Computed values

SnInCu (space group #166) by r2SCAN meta-GGA (remark: doubtful) => total-energy difference E − E_F-43m 2.09 meV/atom